Simulation summary

An O atom (bonded to 3 Ga; 3.48 Å from the defect) at interstitial H (charge -1; as a hydroxyl; nearest metals In at 2.6 Å, Ga at 2.6 Å, Ga at 3.1 Å, In at 3.3 Å and Ga at 3.4 Å) in amorphous InGaZnO4 of low density (5.53 g/cm³) was studied in DFT (r2SCAN) (remark: such values missed their lab check; a learned potential made the glass; metals trap two of the electrons, and in HSE06 such forms are almost never as stable as charge +1), where its quadrupole coupling C_Q of ¹⁷O equals 4.52 MHz and its field-gradient asymmetry η equals 0.23.